DFT results

Formula; Space group; Case; Method; Remark; Result
TaNb2Ge6; C222; (001) surface, 13.5 Å film; HSE06; -; N(E) within ~0.2 eV of EF 0.532 states/eV per atom
CoNiAs; P-62m, No. 189; -; LDA; -; N(E) within ~0.4 eV of EF 0.911 states/eV per atom
CePd2In; P63/mmc, No. 194; (10-10) surface plane, 4.0 Å thick film; r2SCAN; -; work function Φ 3.30 eV
Hf2NbAg; P4/mmm, No. 123; neutral point defect V_Hf, 32-atom supercell, elemental reference states; r²SCAN+D3(BJ)-ATM+SOC; doubtful: it includes the strain energy of another functional's geometry; E_f 2.81 eV